DFT results

Within PBEsol at r²SCAN's lattice, the Te_As-C_As complex in CuAu-I ordered In0.5Ga0.5As [P-4m2] (In and Ga in alternate (001) planes (the real alloy is mostly random), charge 0, Cs symmetry, local vibrational mode: the 3rd highest of 3) is found to have a harmonic wavenumber for a supercell of 64 lattice sites with single-k-point sampling of 496 1/cm. Within r²SCAN+rVV10, the band of the O-H stretch of weakly hydrogen-bonded OH bonded to Hf and Si (one mode per cell) at the reacting site after the step O-HfI3* + NH3 → O-HfI2(NH2)* + HI (earlier: HfI4 binds at O-H and loses I as HI) on Q³ α-cristobalite SiO2(101) surface (4.9 SiOH nm⁻²) (A_cell = 1.6 nm²) (remark: such values missed their lab check in r2SCAN+rVV10; the product may have lower forms) is found to have a harmonic frequency ω of 3649 1/cm and a harmonic frequency with H replaced by D of 2656 1/cm. Within r²SCAN+rVV10, the band of the rock of CH3 bonded to N (the 3rd highest in wavenumber of 3 such; 4 modes per cell) at the reacting site before the step N-Hf(NH2)(NMe2)2* + NH3 → N-Hf(NH2)2(NMe2)* + HNMe2 (earlier: Hf(NMe2)4 binds at N-H and loses NMe2 as HNMe2, then NH3 replaces the grafted group's NMe2 with NH2, releasing HNMe2) on β-Si3N4(0001) with 6.0 NH2 and 6.0 NH per nm² (1.5 nm² cell) (remark: such values missed their lab check in r2SCAN+rVV10) is found to have an ω_harm (intensity-weighted mean) of 1078 1/cm and a harmonic frequency with H replaced by D of 830 1/cm. Within r²SCAN+rVV10, a gain peak (mostly the antisymmetric C-H stretch of CH3 bonded to C; the higher in wavenumber of 2 such) in the infrared difference spectrum (after less before, reacting groups only, field normal to the surface, 20 cm-1 line width) of the step ZnEt2 → ZnEt* + Et* on bare Ru(0001) surface (A_cell = 1.0 nm²) (remark: such values missed their lab check in r2SCAN+rVV10; the product may have lower forms) is found to have a harmonic frequency ω of 3069 1/cm. The band of the antisymmetric deformation of CH3 bonded to Ga and Mo (the higher in wavenumber of 2 such; one mode per cell) at the reacting site after the step GaMe3 → GaMe2* + Me* on bare Mo(110) surface (A_cell = 1.1 nm²) was studied in r²SCAN+rVV10 (remark: such values missed their lab check in r2SCAN+rVV10; the product may have lower forms), where its harmonic frequency ω equals 1416 1/cm and its harmonic frequency with H replaced by D equals 1029 1/cm. The band of the Si-H stretch of SiH2 bonded to C and Si (2 modes per cell) at the reacting site after the step SiH3CH3(g) → SiH2CH3* + H* (at the two atoms of one dimer (bare Si and bare Si)) on clean (001) surface of Si0.5Ge0.5, 2×1-reconstructed (A_cell = 2.5 nm²) was studied in rev-vdW-DF2 (remark: the product may have lower forms), where its ω_harm (intensity-weighted mean) equals 2110 1/cm. The band of the C-H stretch of CH2 bonded to two C (the lower in wavenumber of 2 such; one mode per cell) at the reacting site after the step Ru(chd)(CO)3 → Ru(chd)(CO)2* + CO (chd = 1,3-cyclohexadiene) on α-Al2O3(0001) (hydroxylated, bridging OH: 15.3 nm⁻²) (A_cell = 1.4 nm²) was studied in rev-vdW-DF2 (remark: such values missed their lab check in r2SCAN+rVV10; the product may have lower forms), where its harmonic frequency ω equals 2904 1/cm. Within r²SCAN+rVV10, the band of the rock of GeH3 bonded to Si (mixed with the motion of the slab's own bonds; 4 modes per cell) at the reacting site after the step Ge2H6(g) → GeH3* + GeH3* (at two top atoms that face each other across a trough (bare Si and bare Si)) on Si(110) slab with H atoms on the remaining surface sites (A_cell = 1.3 nm²) (remark: the product may have lower forms; less sure, as it couples to atoms that were held) is found to have an ω_harm (intensity-weighted mean) of 482 1/cm and a harmonic frequency with H replaced by D of 390 1/cm. Within r²SCAN+rVV10, the band of the rock of CH3 bonded to N (mixed with the rock of CH3 bonded to C; N-C stretch of CH2 bonded to C and N; the higher in wavenumber of 2 such; 6 modes per cell) at the reacting site after the step Hf(NEtMe)4 → Hf(NEtMe)3* + NEtMe* on unpassivated Ge(100) reconstructed into asymmetric dimers with p(2×2) periodicity (A_cell = 1.3 nm²) (remark: the product may have lower forms) is found to have an ω_harm (intensity-weighted mean) of 1170 1/cm and a harmonic frequency with H replaced by D of 1075 1/cm. The band of the antisymmetric Si-C stretch of CH3 bonded to Si (mixed with the rock of CH3 bonded to Si; 2 modes per cell) at the reacting site after the step O-H* + SiMe3(NMe2) → O-SiMe3* + HNMe2 on TiN(111), with a full layer of O in the places of the next N, and H on one O in three (0.9 nm² cell) was studied in PBEsol (remark: such values missed their lab check in r2SCAN+rVV10; an idealized termination; the product may have lower forms), where its ω_harm (intensity-weighted mean) equals 664 1/cm. Within rev-vdW-DF2, the band of the bend of OH bonded to Ga and In (the lower in wavenumber of 2 such; one mode per cell) at the reacting site before the step O-AlCl2* + H2O → O-AlCl(OH)* + HCl (earlier: AlCl3 monomer binds at O-H and loses Cl as HCl) on amorphous InGaZnO4 surface model (OH coverage = 6.9 nm⁻²) (A_cell = 1.2 nm²) (remark: such values missed their lab check in r2SCAN+rVV10; one small patch, and a learned potential made the glass) is found to have a harmonic frequency ω of 831 1/cm. Within rev-vdW-DF2, the band of the bend of OH bonded to Hf (one mode per cell) at the reacting site before the step O-H* + Si(nPr)Cl3 → O-Si(nPr)Cl2* + HCl on hydroxylated monoclinic HfO2(-111), with 2.3 terminal OH and 2.3 bridging OH per nm² (1.3 nm² cell) (remark: such values missed their lab check in r2SCAN+rVV10) is found to have a harmonic frequency ω of 682 1/cm. The band of the rock of CH3 bonded to three Rh (2 modes per cell) at the reacting site after the step InMe3 → InMe2* + Me* on bare Rh(111) surface (A_cell = 1.0 nm²) was studied in rev-vdW-DF2 (remark: such values missed their lab check in r2SCAN+rVV10; the product may have lower forms), where its ω_harm (intensity-weighted mean) equals 460 1/cm. The Zn_Ga-Si_Ga complex in gallium mononitride (GaN) (charge 0, C1 symmetry, local vibrational mode: the 3rd highest of 8, mainly a stretch of N-Si) was studied in r2SCAN (remark: may lie within the host's longitudinal optical band), where its harmonic frequency ω equals 769 1/cm, its harmonic vibrational frequency with silicon-30 substituted for the defect's silicon-28 atom equals 767 1/cm and its harmonic vibrational frequency with one ¹⁴N atom 1.78 Å from the defect's Si replaced by ¹⁵N equals 755 1/cm. Within HSE06 at r²SCAN's lattice, Li_In in indium monophosphide (InP) (charge -2, Td symmetry, local vibrational mode: the 2nd highest of 3, mostly of atoms other than the defect's Li, in a phonon gap) (remark: its lab check passed, but had no case like this) is found to have a harmonic wavenumber for a supercell of 64 lattice sites with single-k-point sampling of 266 1/cm.